Hg2AlBiO6 [R3]
functional: HSE06 hybrid DFT
ΔE_f: -1.07 eV atom⁻¹